Dicarbonyl(methylcyclopentadienyl)(nitrosyl)molybdenum adsorbed on a full inhibitor layer of acetic acid (bound by AcOH + NH2* → C2H3O2* + NH3; 4.3 per nm²) on a-Si<sub>3</sub>N<sub>4</sub> with an areal density of 4.3 per nm² for NH<sub>2</sub> and 4.3 per nm² for NH (1.16 nm² periodic slab model) was studied in transition-state theory on optB88-vdW//r2SCAN+rVV10 (remark: not checked against measurements; one patch of a glass that a learned potential made; the slab has a lower form; with estimated vibrations), where its Arrhenius E<sub>des</sub> for intact molecular desorption at 250 °C equals 0.96 eV, its log10 of the molecular desorption rate constant in s⁻¹ at 150 °C equals 6.4, its log10 of the molecular desorption rate constant in s⁻¹ at 250 °C equals 8.6 and its log10 of the molecular desorption rate constant in s⁻¹ at 350 °C equals 10.1. Tricarbonyl(trimethylenemethane)ruthenium adsorbed on a full inhibitor layer of trimethoxy(propyl)silane (bound by Si(nPr)(OMe)3 → SiC5H13O2* + CH2O* + ½ H2; 2.0 per nm²), less one molecule per cell, on pristine Mo(110) (1.54 nm² periodic slab model) was studied in transition-state theory on optB88-vdW//r2SCAN+rVV10 (remark: not checked against measurements; the adsorbed molecule has taken so much charge that it has all but reacted; with estimated vibrations), where its Arrhenius E<sub>des</sub> for intact molecular desorption at 250 °C equals 4.86 eV, its log10 of the molecular desorption rate constant in s⁻¹ at 150 °C equals -38.1, its log10 of the molecular desorption rate constant in s⁻¹ at 250 °C equals -27.0 and its log10 of the molecular desorption rate constant in s⁻¹ at 350 °C equals -19.5. Within transition-state theory on optB88-vdW//r2SCAN+rVV10, (benzene)(1,3-cyclohexadiene)ruthenium adsorbed on a full inhibitor layer of bis(dimethylamino)dimethylsilane (bound by SiMe2(NMe2)2 + H* → SiC4H12N* + C2H7N; 2.1 per nm²) on amorphous SiO2 with 4.1 OH per nm² (1.45 nm² cell) (remark: not checked against measurements; one patch of a glass that a learned potential made; the slab has a lower form; with estimated vibrations) is found to have an Arrhenius E<sub>des</sub> for intact molecular desorption at 250 °C of 0.92 eV, a log10 of the molecular desorption rate constant in s⁻¹ at 150 °C of 7.0, a log10 of the molecular desorption rate constant in s⁻¹ at 250 °C of 9.1 and a log10 of the molecular desorption rate constant in s⁻¹ at 350 °C of 10.5. Within transition-state theory on r2SCAN+rVV10, bis(ethylcyclopentadienyl)ruthenium adsorbed on a full inhibitor layer of diethyl disulfide (bound by Et2S2 → 2 C2H5S*; 2.5 per nm²), less one molecule per cell, on pristine Ru(0001) (1.57 nm² periodic slab model) (remark: not checked against measurements; with estimated vibrations) is found to have an Arrhenius E<sub>des</sub> for intact molecular desorption at 250 °C of 1.20 eV, a log10 of the desorption prefactor of the molecularly adsorbed species in s⁻¹ at 250 °C of 18.2, a log10 of the molecular desorption rate constant in s⁻¹ at 150 °C of 4.0, a log10 of the molecular desorption rate constant in s⁻¹ at 250 °C of 6.7 and a log10 of the molecular desorption rate constant in s⁻¹ at 350 °C of 8.6. Within transition-state theory on r2SCAN+rVV10, MoCl5 adsorbed on Si(100)-(2×1), with one H on each dimer atom (1.18 nm² cell) (remark: not checked against measurements) is found to have an Arrhenius E<sub>des</sub> for intact molecular desorption at 250 °C of 0.64 eV, a log10 of the desorption prefactor of the molecularly adsorbed species in s⁻¹ at 250 °C of 16.5, a log10 of the molecular desorption rate constant in s⁻¹ at 150 °C of 8.9, a log10 of the molecular desorption rate constant in s⁻¹ at 250 °C of 10.4, a log10 of the molecular desorption rate constant in s⁻¹ at 350 °C of 11.3 and a log10 of the molecular desorption rate constant in s⁻¹ at 450 °C of 12.0. Dicarbonyl(methylcyclopentadienyl)(nitrosyl)molybdenum adsorbed on a full inhibitor layer of bis(dimethylamino)dimethylsilane (bound by SiMe2(NMe2)2 + H* → SiC4H12N* + C2H7N; 1.8 per nm²), less one molecule per cell, on amorphous Al<sub>2</sub>O<sub>3</sub> surface bearing 7.2 OH groups per nm² (1.11 nm² periodic slab model) was studied in transition-state theory on optB88-vdW//r2SCAN+rVV10 (remark: not checked against measurements; one patch of a glass that a learned potential made; the slab has a lower form; with estimated vibrations), where its Arrhenius E<sub>des</sub> for intact molecular desorption at 250 °C equals 1.16 eV, its log10 of the molecular desorption rate constant in s⁻¹ at 150 °C equals 5.3, its log10 of the molecular desorption rate constant in s⁻¹ at 250 °C equals 8.0 and its log10 of the molecular desorption rate constant in s⁻¹ at 350 °C equals 9.8. Within transition-state theory on optB88-vdW//r2SCAN+rVV10, butanethiol adsorbed on AlN(0001) slab in which three of every four top aluminum atoms carry NH<sub>2</sub> and the fourth carries NH<sub>3</sub> (1.00 nm² periodic slab model) (remark: not checked against measurements; the polar slab has an unscreened field) is found to have an Arrhenius E<sub>des</sub> for intact molecular desorption at 250 °C of 0.55 eV, a log10 of the molecular desorption rate constant in s⁻¹ at 150 °C of 10.5, a log10 of the molecular desorption rate constant in s⁻¹ at 250 °C of 11.8, a log10 of the molecular desorption rate constant in s⁻¹ at 350 °C of 12.6 and a log10 of the molecular desorption rate constant in s⁻¹ at 450 °C of 13.2. Within transition-state theory on rev-vdW-DF2//r2SCAN+rVV10, MoO2Br2 adsorbed on amorphous HfO<sub>2</sub> surface bearing 6.7 OH groups per nm² (1.19 nm² periodic slab model) (remark: not checked against measurements; one patch of a glass that a learned potential made) is found to have an Arrhenius E<sub>des</sub> for intact molecular desorption at 250 °C of 1.44 eV, a log10 of the molecular desorption rate constant in s⁻¹ at 150 °C of 1.2, a log10 of the molecular desorption rate constant in s⁻¹ at 250 °C of 4.5, a log10 of the molecular desorption rate constant in s⁻¹ at 350 °C of 6.7 and a log10 of the molecular desorption rate constant in s⁻¹ at 450 °C of 8.3. MoOCl4 adsorbed on a full inhibitor layer of butanal (bound by butanal → C4H7O* + ½ H2; 4.0 per nm²), less one molecule per cell, on pristine W(110) (1.48 nm² periodic slab model) was studied in transition-state theory on r2SCAN+rVV10 (remark: not checked against measurements; with estimated vibrations), where its Arrhenius E<sub>des</sub> for intact molecular desorption at 400 °C equals 3.83 eV, its log10 of the desorption prefactor of the molecularly adsorbed species in s⁻¹ at 400 °C equals 18.0, its log10 of the molecular desorption rate constant in s⁻¹ at 250 °C equals -19.0, its log10 of the molecular desorption rate constant in s⁻¹ at 400 °C equals -10.7 and its log10 of the molecular desorption rate constant in s⁻¹ at 550 °C equals -5.5. Within transition-state theory on r2SCAN+rVV10, MoCl5 adsorbed on a full inhibitor layer of 1,3-dimethylimidazol-2-ylidene (bound by IMe → C5H7N2* + ½ H2; 3.4 per nm²) on bare TiN(100) surface (1.78 nm² periodic slab model) (remark: not checked against measurements; with estimated vibrations) is found to have an Arrhenius E<sub>des</sub> for intact molecular desorption at 400 °C of 4.79 eV, a log10 of the desorption prefactor of the molecularly adsorbed species in s⁻¹ at 400 °C of 19.3, a log10 of the molecular desorption rate constant in s⁻¹ at 250 °C of -26.9, a log10 of the molecular desorption rate constant in s⁻¹ at 400 °C of -16.6 and a log10 of the molecular desorption rate constant in s⁻¹ at 550 °C of -10.1. Tetrakis(dimethylamido)hafnium adsorbed on a full inhibitor layer of bis(dimethylamino)dimethylsilane (bound by SiMe2(NMe2)2 → SiC6H17N2* + ½ H2; 1.2 per nm²), less one molecule per cell, on pristine Pt(111) (1.67 nm² periodic slab model) was studied in transition-state theory on rev-vdW-DF2//r2SCAN+rVV10 (remark: not checked against measurements; with estimated vibrations), where its Arrhenius E<sub>des</sub> for intact molecular desorption at 250 °C equals 2.66 eV, its log10 of the molecular desorption rate constant in s⁻¹ at 150 °C equals -8.8, its log10 of the molecular desorption rate constant in s⁻¹ at 250 °C equals -2.7 and its log10 of the molecular desorption rate constant in s⁻¹ at 350 °C equals 1.4. Tricarbonyl(trimethylenemethane)ruthenium adsorbed on a full inhibitor layer of ethanol (bound by EtOH + OH* → C2H5O* + H2O; 4.1 per nm²) on amorphous TiO<sub>2</sub> surface bearing 4.1 OH groups per nm² (1.46 nm² periodic slab model) was studied in transition-state theory on rev-vdW-DF2//r2SCAN+rVV10 (remark: not checked against measurements; one patch of a glass that a learned potential made; with estimated vibrations), where its Arrhenius E<sub>des</sub> for intact molecular desorption at 250 °C equals 0.49 eV, its log10 of the molecular desorption rate constant in s⁻¹ at 150 °C equals 11.7 and its log10 of the molecular desorption rate constant in s⁻¹ at 250 °C equals 12.9.